We ran PBEsol on RbCrSe2 in R-3m and found that its bulk elastic modulus is 49 GPa.
When a neutral germanium-site vacancy (site 2 of 4) in La2RhPdGe4 in Pm, no. 6 (32-atom simulation cell) is calculated with PBEsol, the near-Fermi-level density of states (DOS, window half-width ≈ 0.4 eV) is 0.512 states/eV per atom.
When an antimony dopant on a sulfur site (next to 3 Nb) in a sheet of NiNb2S4Se2 (sublattice concentration 1/12) is calculated with HISS (remark: doubtful), the E_vac − EF is 5.2 eV.
We ran r²SCAN+rVV10 on Ge substituting for Co in a sheet of CoAlCl6 (1 in 4) (remark: doubtful: the cells may be in different spin or electronic states, so their differences needn't come from the stated change) and found that its ΔE_sub is 0.7 eV.
When a (001) slab of Hf2Ir in I4/mmm, no. 139 (20.8 Å slab) is calculated with r²SCAN, the near-Fermi-level density of states (DOS, window half-width ≈ 0.2 eV) is 0.667 states/eV per atom.
We ran HSE06 on a (111) slab of Cs2MnBr6 in Fm-3m, no. 225 (12.2 Å slab) and found that its specific surface energy is 0.1 J/m2.
We ran PBEsol on a ruthenium dopant on an indium site in corundum-type indium sulphide (sublattice concentration 1/12) and found that its calculated gap between the highest occupied and lowest unoccupied levels is 0.000 eV.
We ran PBEsol on a (110) film of Y3ZnGa2 (about 10 Å thick) and found that its E_vac − EF is 3.6 eV.
When a neutral Sr vacancy in Sr3GeN3 in R-3 (28-atom cell) is calculated with HSE06, the calculated widest band gap in the vicinity of the Fermi level is 0.658 eV and the calculated gap between the highest occupied and lowest unoccupied levels is 0.658 eV.
We ran r²SCAN on Pb substituting for Al in Fe3Al in I4/mmm (1 in 8) and found that its near-Fermi-level density of states (DOS, window half-width ≈ 0.4 eV) is 0.680 states/eV per atom, its spin polarisation in the vicinity of the Fermi level is -46.01 %, its total magnetic moment per cell is 56.83 μB and its largest local magnetic moment (spin contribution) is 2.661 μB.
When Cr2CoGe in F-43m, no. 216 is calculated with PBEsol (remark: doubtful), the frequency of the lowest Γ-point optical mode (negative values denote imaginary frequencies) is 188.6 1/cm.
We ran PET-OMAD-S (machine-learned potential) on Al substituting for C (site 1 of 3) in Cu2C3S3 in P-1 (1 in 12) and found that its ΔE_sub is 0.2 eV.
When CdSnWO6 in P4_2nm, no. 102 is calculated with PET-OMAD-S (machine-learned potential) (remark: without LO-TO splitting), the highest optical phonon frequency at Γ is 837 1/cm.
We ran PBEsol on Ca3Pt3NiPd2Ge6 in F222, no. 22 and found that its near-Fermi-level density of states (DOS, window half-width ≈ 0.4 eV) is 0.526 states/eV per atom, its Voigt–Reuss–Hill shear modulus is 26.67 GPa, its E_VRH is 73.60 GPa, its highest zone-center phonon frequency of the computed cell is 246.2 1/cm, its ν_VRH is 0.380 and its isotropic aggregate VP is 3.995 km s⁻¹.
We ran LDA on a neutral tellurium-site vacancy (site 3 of 4) in Mo3VTe8 in Pmm2, no. 25 (24-atom simulation cell) and found that its near-Fermi-level density of states (DOS, window half-width ≈ 0.4 eV) is 0.416 states/eV per atom, its total magnetic moment per cell is 0.000 μB and its largest local magnetic moment (spin contribution) is 0.000 μB.
We ran r²SCAN on a (110) slab of Li2CaGe in Fm-3m, no. 225 (6.9 Å slab) and found that its near-Fermi-level density of states (DOS, window half-width ≈ 0.2 eV) is 0.155 states/eV per atom.
When a neutral gold-site vacancy (next to 1 Au, 4 Cu, 4 Sb and 1 Sn) in Au2Cu2SnSb in I4mm, no. 107 (30-atom supercell, referenced to the pure elements) is calculated with r²SCAN+SOC (remark: doubtful: it includes the strain energy of another functional's geometry), the defect formation enthalpy ΔHf is 0.7 eV.
When IrNi5 in P-62m, no. 189 is calculated with PBEsol, the total magnetic moment per atom is 0.6 Bohr magnetons per atom.
We ran r²SCAN on Mg2Pt5AsP in P4mm, no. 99 and found that its theoretical density is 13.00 g/cc, its mean NN distance is 2.514 Å, its lattice constant a is 4.121 Å, its unit cell dimension c is 8.497 Å, its P–neighbour distance averaged over the 5 closest atoms is 2.298 Å and its As–neighbour distance averaged over the 5 closest atoms is 2.389 Å.
We ran HSE06 on neutral yttrium on the magnesium site in MgY3Zn4 in R-3m, no. 166 (32-atom simulation cell) and found that its near-Fermi-level density of states (DOS, window half-width ≈ 0.4 eV) is 0.524 states/eV per atom.
We ran LDA on 2H-barium nickelate and found that its calculated widest band gap in the vicinity of the Fermi level is 0.952 eV and its calculated gap between the highest occupied and lowest unoccupied levels is 0.952 eV.
We ran LDA on a neutral chlorine-site vacancy in TlO3Cl in R3m, no. 160 (35-atom supercell, referenced to the pure elements) (remark: doubtful: it includes the strain energy of another functional's geometry) and found that its defect formation enthalpy ΔHf is 4.8 eV.
We ran r²SCAN on a (100) slab of ScPtAg in P4/nmm, no. 129 (8.7 Å slab) and found that its E_vac − EF is 3.8 eV.
We ran TASK on a rhodium dopant on a zinc site (site 2 of 3) in 6H-zinc(II) sulfide (sublattice concentration 1/18) and found that its total magnetic moment per cell is 2.929 μB and its largest local magnetic moment (spin contribution) is 1.856 μB.
We ran HSEsol on Ba2SrAg in Pnma, no. 62 and found that its calculated energy gap is 0.0 eV.
When Ca2MgCoRh in C2/c, no. 15 is calculated with PBEsol, the bulk elastic modulus is 62 GPa.
When a (100) slab of antimony oxysulfide in Cmc2_1, no. 36 (3.9 Å slab) is calculated with r²SCAN (remark: doubtful: the cells may differ in a second way, such as a distortion that only some of them made, so their differences needn't come from the stated change), the ionization energy is 5.7 eV.
When P substituting for O (site 2 of 4) in BiIO4 in Pca21 (1 in 16) is calculated with rVV10, the total magnetic moment per cell is 1 μB and the largest local magnetic moment (spin contribution) is 0.458 μB.
We ran LDA on a neutral hafnium-site vacancy (next to 4 C and 2 N) in HfZrCN in I-4m2, no. 119 (32-atom supercell, referenced to the pure elements) (remark: doubtful: it includes the strain energy of another functional's geometry) and found that its defect formation enthalpy ΔHf is 7.2 eV.
When a (001) slab of Y2Pt6Al in C2/m, no. 12 (6.0 Å slab) is calculated with HSE06, the near-Fermi-level density of states (DOS, window half-width ≈ 0.2 eV) is 0.448 states/eV per atom.
When a (110) slab of Pd5Sn2 in Ibam, no. 72 (11.5 Å slab) is calculated with HSE06, the E_vac − EF is 4.6 eV.
When a neutral oxygen interstitial in Ti2In2N in R-3m, no. 166 (35-atom supercell, referenced to the pure elements) is calculated with HSE06 (remark: doubtful: it includes the strain energy of another functional's geometry), the defect formation enthalpy ΔHf is -2.5 eV.